First-principles data

1. the gas-phase dissociative electron attachment e⁻ + P(vinyl)3 → P(vinyl)2⁻ + C2H3: ωB97M-V//ωB97X-D3(BJ) (remark: not checked against measurements) 0 K thermochemical threshold energy 1.84 eV
2. Ru (space group Fm-3m, #225), W_Ru at the (111) intrinsic stacking fault, with respect to the same site in the bulk: RPBE on rescaled r2SCAN geometries (VASP) (remark: not checked against measurements) E_seg (hexagonal stacking, 1.1 Å from the fault midplane) 0.032 eV, site energy at 3.2 Å from the fault center (cubic stacking) 0.024 eV, site energy at 5.4 Å from the fault center (cubic stacking) -0.011 eV
3. Pca2_1 HfO2 (001) slab in vacuum (4 cation layers), polar c axis, F⁻ adsorption on the positive face and F-for-O substitution on the negative face, 1 of each per 26 Å² surface cell: r2SCAN on r2SCAN+rVV10 geometries (remark: not checked against measurements) surface formation energy (mean of both faces, relative to the crystal and free HF and H2O at 0 K) 1.1 J m-2, E − E_ref (ref.: bulk monoclinic P21/c with isolated HF and H2O at 0 K) 527.2 meV per cation, relative energy of the parent bulk polymorph, referenced to bulk monoclinic P21/c 61.7 meV per cation, vacuum level difference between the polar faces (positive minus negative) -1.09 eV
4. HfZrO4 (space group P2_1, #4), Ge-for-Zr substitution (Ge_Zr), alloy with an ordered atomic arrangement: DFT-r2SCAN shortest Ge–O bond length, q = -2 2.00 Å, off-center distance of the Ge dopant, charge state -2 0.23 Å
5. TiN (space group Fm-3m, #225), freestanding 1.1-nm-thick (111)-oriented thin film, 9 atomic layers, symmetric Ti termination: DFT-r2SCAN (remark: magnetic here, unlike the bulk, perhaps spuriously) relaxed d_1,2 (top layer = 1) 1.128 Å, relaxed d_2,3 (top layer = 1) 1.233 Å, relaxed d_3,4 (top layer = 1) 1.246 Å
6. anatase-type TiO2 with Zr occupying 1 of the Ti sites in 8 formula units, (101) film at -2% biaxial strain, space group Cm, the ideal anatase cell's axes, single domain at 0 K and fixed strain: DFT-PBEsol (remark: the same calculation in r2SCAN+rVV10 missed its lab check; the cell is polar, so this may be a frozen ferroelectric's response; r2SCAN+rVV10 missed a lab check of how strain shifts anatase's soft mode) P_ind normal to the film (E = 1 MV/cm, softer sense) 8.55 μC cm⁻², energy density ∫E dP on charging to 1 MV/cm in the softer of the two out-of-plane directions 4.73 J/cm³
7. extra H atom at an interstitial site near the amorphous Al2O3/amorphous SiO2 interface, host a-SiO2, depth from interface 2: 3.5 Å, bonded neighbors: 1 O at q = +1, 2 Al at q = -1: DFT-HSE06 (remark: one site in one model; not converged with the cell's size; its depth differs with its charge; this method missed its lab check) defect effective U parameter centered on charge state 0 -2.83 eV
8. wurtzite GaN, Tc on Ga's site, net spin 1 μB at charge +1 and 0 μB at charge 0: DD-r2SCAN (remark: such barriers missed their lab check, and real ones can be far lower) classical barrier to electron trapping by the defect in charge state +1, from configuration-coordinate curves 0.17 eV, Marcus electron-capture barrier, q = +1 0.15 eV, Marcus barrier height for hole trapping at the defect with charge 0 2.22 eV